Simulation summary

PBE run on TaSe2, sheet finished: lowest optical-branch frequency at the BZ center (negative for an imaginary mode) = 130.3 cm^-1